DFT results

Crystal & Symmetry & Theory & Result \\
\hline
F$_6$IrK$_2$ & P-3m1, #164 & r2SCAN meta-GGA & Ir quadrupolar coupling constant C$_Q$ (absolute value) 867 MHz; frequency of the uppermost Ir NQR line 434 MHz \\
CeK3F8 & Pm-3m & r2SCAN meta-GGA & CIELAB b* 1 \\